First-principles data

The band of the Si-O stretch of OH bonded to Si (mixed with the motion of the slab's own bonds; the highest in wavenumber of 3 such; one mode per cell) at the reacting site after the step O-H* + HfCl4 → O-HfCl3* + HCl on α-quartz SiO<sub>2</sub>(10-10), vicinal silanol density 7.6 nm⁻² (1.3 nm² cell) was studied in GGA-PBEsol (remark: not checked against measurements; the product may have lower forms), where its per-cell infrared absorption intensity for light polarized normal to the surface equals 63 km/mol.